Computed values

## near-interfacial O_i defect in an a-SiO2/a-InGaZnO4 stack, 1.7 Å into the amorphous InGaZnO4 from interface 2, bonded to 1 O at charge +2, bonded to 1 Ga + 1 In + 1 Zn at charge -2
HISS results
remark: one site in one model; the glass itself may hold the carrier; not converged with the cell's size; the same calculation in HSE06 missed its lab check
ε(+2/+1) − E_VBM, a-InGaZnO4: 0.72 eV
ε(0/-2) − E_VBM, a-InGaZnO4: 2.66 eV